Calculations on an Y–La defect pair (Y_Zr–La_Hf) in ordered Hf0.5Zr0.5O2 (#7) (polar orthorhombic phase, Hf and Zr in alternate (001) planes, charge -1, spin 1/2, about C1 symmetry, nucleus: Y with 7 O at 2.16 to 2.37 Å, part of the defect, 6.97 Å from the atom with the most spin) with HSE06 (remark: this charge is never the stable one; the defect's images may have set the spin's place; the isotropic part lacks core polarization) yield an isotropic ⁸⁹Y hyperfine coupling a of 0.09 MHz and an axial ⁸⁹Y hyperfine coupling b (A∥ = a + 2b) of -0.02 MHz.
With binary-encounter-Bethe (BEB) theory on G0W0 levels//ωB97X-D3(BJ), we obtain for gaseous Si(O)H2 (name: dihydridooxosilicon) (remark: not checked against measurements) a total electron-impact ionization cross section at 12 eV of 0.0835 Å², a total electron-impact ionization cross section at 15 eV of 0.680 Å², a total electron-impact ionization cross section at 20 eV of 1.96 Å², a total electron-impact ionization cross section at 30 eV of 3.81 Å², a total electron-impact ionization cross section at 50 eV of 5.28 Å² and a total electron-impact ionization cross section at 70 eV of 5.60 Å².
With HSE06, we obtain for an As atom (bonded to 1 S at 2.39 Å, 1 Ga at 2.60 Å and 1 In at 2.69 Å; bonded to the added S; 0.9 Å into the In0.5Ga0.5As from the interface) at an As dangling bond (backed by one As, one Ga and one In) with S in place of the As (charge 0; 1.3 Å into the In0.5Ga0.5As from the interface) in a stack of Al2O3 on arsenic-terminated (001) In0.5Ga0.5As (remark: one small model of the interface; the alloy is an ordered stand-in) an intrinsic-atomic-orbital (IAO) charge of As (ground state) of 0.00 e.
Calculations on a Si–Mg defect pair (Si_In–Mg_In) in c-In2O3 (charge 0, C1 symmetry, local vibrational mode: the 2nd highest of 6 found about its light atoms, mainly a stretch of O-Si) with PBEsol at r²SCAN's lattice (remark: its lab check passed, but had no case like this; the structure may be metastable in r2SCAN; further local modes may be missing) yield a harmonic wavenumber of 721 cm-1.
Calculations on the Al(CH3)2–H bond-breaking step AlH(CH3)2* → Al(CH3)2* + H* on Al-terminated Al3Ti(110) with 3.6 N(CH3)2 nm⁻² preadsorbed (surface cell area 1.4 nm²) with r²SCAN+rVV10//rev-vdW-DF2 (remark: the same calculation in rev-vdW-DF2 missed its lab check on clean surfaces' barriers; the layer rearranges into a higher form than its reference, and a lower one may exist; an adsorbed state may be short-lived; only an estimate, as no saddle converged; the top lies below the separated reactants or products) yield a reverse activation barrier from the separately adsorbed products of 0.17 eV.
Calculations on the reaction S-S + HCl → S-Cl + H-S of one molecule with one S-S bond in non-crystalline GeS2 (one bond chosen as typical (2.06 Å), attacked S coordinated by 1 S and 1 Ge, leaving S by 1 S and 1 Ge, angle to the bond 95°) with r²SCAN on r²SCAN+rVV10 geometries (remark: barely checked against measurements; a learned potential made the glass; other bonds change too; probably about 0.2 eV too low, to judge by coupled cluster on molecules; the highest of 2 saddles) yield a transition-state energy (relative to the free gas and the empty glass) of 1.61 eV and an activation barrier (from the molecule's lowest state beside the bond) of 1.49 eV.
Calculations on CH3CH(CH3)OH* → CH3CH(CH3)O* + H* on Ru(0001) precovered with 5.9 Cl/nm² (surface cell area 1.02 nm²) with rev-vdW-DF2 yield a O-H distance in the transition state (breaking bond) of 1.46 Å, a magnitude of the transition state's imaginary frequency (rigid slab) of 1118 cm-1, a net Bader charge on the adsorbate in the transition state of -0.31 e and a zero-point correction to the forward barrier of -0.21 eV.
Calculations on a gain peak (mostly the O-H stretch of weakly hydrogen-bonded OH bonded to Si) in the infrared difference spectrum (after less before, reacting groups only, field normal to the surface, 20 cm-1 line width) of the step O-HfBr3* + H → O-HfBr2* + HBr (earlier: HfBr4 binds at O-H and loses Br as HBr) on OH-terminated α-cristobalite SiO2(101) with 4.9 single Si-OH groups per nm² (cell area 1.6 nm²) with r²SCAN+rVV10 (remark: not checked against measurements; the product may have lower forms) yield an infrared intensity gained (per cell, as that of one line of the same height) of 130 km/mol.
With ωB97X-D3(BJ), we obtain for the transition state of the gas-phase protolysis Rh(EtCp)(CO)2 + CH3SH → Rh(CH3S)(CO)2 + EtCpH (singlet path; EtCpH: 1-ethylcyclopentadiene) a H-C distance (forming bond) of 1.36 Å and a H-C Mayer bond order (forming bond) of 0.45.
Calculations on an antipolar Pbca ZrO2 (001) slab in vacuum (6 cation layers) (clean film indexed on a 10.1 × 5.3 × 5.1 Å cell, 1 Si_Zr per 53 Å² surface supercell, dopants in the outer cation layer) with r²SCAN+rVV10 (remark: not checked against measurements) yield a mean change on doping in the bond vectors of cation layer 1 (counted from the face near the dopants) of 0.74 Å, a mean change on doping in the bond vectors of cation layer 2 (counted from the face near the dopants) of 0.21 Å, a mean change on doping in the bond vectors of cation layer 3 (counted from the face near the dopants) of 0.10 Å, a mean change on doping in the bond vectors of cation layer 4 (counted from the face near the dopants) of 0.04 Å, a mean change on doping in the bond vectors of cation layer 5 (counted from the face near the dopants) of 0.01 Å and a mean change on doping in the bond vectors of cation layer 6 (counted from the face near the dopants) of 0.01 Å.
With optB88-vdW//rev-vdW-DF2, we obtain for PH2 on the mixed cobalt/silicon-terminated CoSi2 (110) surface (remark: the same calculation in rev-vdW-DF2 missed its lab check) a formation energy (against PH3(g) and H2(g)) of -1.15 eV.
With HSE06 on r²SCAN+rVV10 geometries, we obtain for antipolar orthorhombic (Pbca) HfO2 with Y on 12.5% of the cation sites and compensating vacancies on 3.12% of the O sites (clamped to the polar phase's (001) plane at 0% biaxial strain, in its own lowest orientation, one quasi-random Hf28Y4O62 cell) (remark: not checked against measurements) a calculated band gap (counting any defect levels) of 5.5 eV.
With r²SCAN+rVV10//rev-vdW-DF2, we obtain for the reaction CH3CH2OH* → CH3CHOH* + H* on Ir(111) precovered with 1.9 (Cp) per nm² (1.61 nm² cell) (remark: not checked against measurements; the layer has a lower arrangement that the search missed) a reaction energy (each species adsorbed separately) of -0.33 eV.
With DD-PBE0 on HSE06 geometries, we obtain for Si on La's site in hexagonal La2O3 (P-3m1) (charge 0, spin 1/2, about Cs symmetry, nucleus: La with 7 O at 2.37 to 2.84 Å, 3.92 Å from the atom with the most spin) (remark: hardly checked against measurements for such a metal; this charge is never the stable one; probably depends on the cell's size; the orbital term is left out, and may be large; the isotropic part lacks core polarization) an isotropic ¹³⁹La hyperfine coupling a of -8.88 MHz and an axial ¹³⁹La hyperfine coupling b (A∥ = a + 2b) of 2.89 MHz.
Calculations on a free-standing (010) slab of monoclinic (P21/c) ZrO2 with 5 cation layers (clean surface) with HSE06 on r²SCAN+rVV10 geometries (remark: not checked against measurements) yield a surface energy (mean of both faces) of 1.3 J/m², an energy relative to the bulk monoclinic (P21/c) phase of 439.4 meV per cation and a magnitude of the difference between its faces' vacuum levels of 0.00 eV.
With r²SCAN+rVV10//rev-vdW-DF2, we obtain for the reaction Ni(PF3)4* → Ni(PF3)3* + PF3* on Ni/Si-terminated NiSi(111) precovered with 5.2 Cl per nm² (1.54 nm² cell) (remark: the same calculation in rev-vdW-DF2 missed its lab check on clean surfaces' barriers; the barrier may be too high, as the path starts above the reactants' lowest state; the layer rearranges into a higher form than its reference, and a lower one may exist; the search may have missed a lower arrangement of the layer) an activation barrier from the adsorbed reactant of 1.91 eV and an energy of the transition state relative to the gas-phase reactant of 1.28 eV.